Simulation summary

Formula	Space group	Theory	Mean interband ε2 from 800 to 2500 nm
Dy₃Ru₂Ge₃	Cmcm	r²SCAN	26
Hf₂NiSi₃	Fmmm	r²SCAN	36